Computed values

crystal  symmetry  functional  magnetic moment [μB per atom]
monoclinic Nb₂Se₃  P2₁/m  r2SCAN+rVV10  0.0